An H atom (of a hydroxyl; nearest O at 1.007 and 1.56 Å; its O has Ga at 1.89 Å (which has 4 O), Zn at 2.02 Å (4 O), Zn at 2.20 Å (5 O)) at interstitial H (charge +1; as a hydroxyl; nearest metals Ga at 2.4 Å, Zn at 2.5 Å, Zn at 2.5 Å, Ga at 2.6 Å and Ga at 2.8 Å) in amorphous Ga-Zn mixed oxide with a molar Ga-to-Zn ratio of 5:1 was studied in LAK on r2SCAN geometries (remark: such values missed their lab check, which had only other elements; a learned potential made the glass), where its quadrupole coupling C_Q of ²H equals 0.169 MHz and its field-gradient asymmetry η equals 0.04.